trigonal ordered Ga$_{0.625}$Al$_{0.375}$Se (P3m1, No. 156), +2% equibiaxial strain in (0001) by PBE+D3(BJ) (remark: without LO-TO splitting) -> maximum zone-center phonon frequency (no LO-TO splitting) 402 cm-1
tetragonal PbSc$_{2}$SnO$_{6}$ (P4/mmm, No. 123) by PET-OMat-S (machine-learned potential) (remark: without LO-TO splitting) -> maximum zone-center phonon frequency (no LO-TO splitting) 655 cm-1
K4PtNiH4 (P4/mmm), -3% uniaxial strain along [110], other dimensions held by PBEsol (remark: without LO-TO splitting) -> maximum zone-center phonon frequency (no LO-TO splitting) 1989 cm-1
orthorhombic In$_{3}$GaP$_{3}$Sb (Pmm2, No. 25) by PET-MAD-S 1.6 (machine-learned potential) (remark: without LO-TO splitting) -> maximum zone-center phonon frequency (no LO-TO splitting) 332 cm-1
orthorhombic Ga$_{3}$AlAs$_{3}$Sb (Pmm2, No. 25) by GFN1-xTB (tight binding) (remark: without LO-TO splitting) -> maximum zone-center phonon frequency (no LO-TO splitting) 320 cm-1
zinc blende GeC (F-43m, No. 216), -1% equibiaxial strain in (001) by PBEsol (remark: without LO-TO splitting) -> maximum zone-center phonon frequency (no LO-TO splitting) 671 cm-1
NiAs-type CrTe by PBEsol (remark: without LO-TO splitting) -> maximum zone-center phonon frequency (no LO-TO splitting) 229 cm-1
rhombohedral Zr$_{3}$CN (R3c, No. 161) by PET-OMat-S (machine-learned potential) (remark: without LO-TO splitting) -> maximum zone-center phonon frequency (no LO-TO splitting) 554 cm-1